Compound  Symmetry  Case  Method  Remark  Result
GaTe1−xSex (x = 0.364)  P6_3/mmc  randomly substituted solid solution  HSE06  -  computed band-gap energy (incl. SOC) 1.20 eV; computed minimum direct band gap 1.51 eV; computed bandgap bowing coefficient b 0.04 eV
MgxZn1−xTe (x = 0.111)  F-43m  randomly substituted solid solution  HSE06  -  computed band-gap energy (incl. SOC) 2.12 eV; computed bandgap bowing coefficient b 0.48 eV
HfxZr1−xS3 (x = 0.1)  P2_1/m  randomly substituted solid solution  HSE06  -  computed band-gap energy (incl. SOC) 1.97 eV; computed minimum direct band gap 2.05 eV; computed bandgap bowing coefficient b 0.04 eV
Ba3Fe2PtO9  C2/m  -  r²SCAN  -  computed band-gap energy (incl. SOC) 0.00 eV
MgSi0.5Ge0.5P2  I-42d  random alloy  HSE06  -  computed band-gap energy (incl. SOC) 2.04 eV; computed bandgap bowing coefficient b 0.06 eV
In2Si1.3Ge0.7O7  C2/m  randomly substituted solid solution  HSE06  -  computed band-gap energy (incl. SOC) 4.39 eV; computed minimum direct band gap 4.43 eV; computed bandgap bowing coefficient b 0.17 eV
Ba0.257Ca0.743F2  Fm-3m  random alloy  HSE06  -  computed band-gap energy (incl. SOC) 8.85 eV
HfSe1.852O0.148  P-3m1  random alloy  HSE06  The cell didn't keep the structure that is given, since its atoms moved up to 0.9 Å from their sites, so its values are those of a distorted form  computed band-gap energy (incl. SOC) 1.16 eV; computed min. direct Eg (sampled k-points) 2.41 eV
CuxAg1−xAlS2 (x = 0.75)  I-42d  randomly substituted solid solution  HSE06  -  computed band-gap energy (incl. SOC) 3.05 eV; computed bandgap bowing coefficient b 0.56 eV
CuInxRh1−xO2 (x = 0.233)  R-3m  randomly substituted solid solution  HSE06  -  computed band-gap energy (incl. SOC) 2.47 eV; computed bandgap bowing coefficient b 2.02 eV
Ga0.378Al0.622Sb  F-43m  random alloy  HSE06  -  computed band-gap energy (incl. SOC) 1.31 eV; computed minimum direct band gap 1.64 eV; computed bandgap bowing coefficient b 0.39 eV
ScVxAs1−xO4 (x = 0.75)  I4_1/amd  randomly substituted solid solution  HSE06  -  computed band-gap energy (incl. SOC) 4.43 eV; computed bandgap bowing coefficient b 1.02 eV